{"formula": "(101) surface of α-cristobalite SiO2 with 4.9 Q³ silanols/nm²", "case": "band of the Hf-Cl stretch of Cl bonded to Hf (the lower in wavenumber of 2 such; one mode per cell) at the reacting site after the step O-HfCl3* + N2H4 → O-HfCl2(NHNH2)* + HCl (earlier: HfCl4 binds at O-H and loses Cl as HCl), lateral cell size 1.6 nm²", "xc": "r2SCAN+rVV10", "remark": "not checked against measurements; the product may have lower forms; less sure, as it couples to atoms that were held", "I_IR per cell (E ⊥ surface) [km/mol]": 2.1}
{"formula": "otherwise H-terminated Si(111)", "case": "band of the antisymmetric Si-H stretch of SiH2 bonded to two Si (one mode per cell) at the reacting site after the step Si2H6(g) → Si2H5* + H* (at two neighbouring top atoms (bare Si and bare Si)), lateral cell size 1.2 nm²", "xc": "PBEsol", "remark": "not checked against measurements; the product may have lower forms; rough, from few k-points", "infrared intensity per cell, sum of the two in-plane polarizations [km/mol]": 69}